First-principles data

crystal, space group, functional, compression modulus [GPa]
NbMoS₄, R3m, GFN1-xTB (tight binding), 53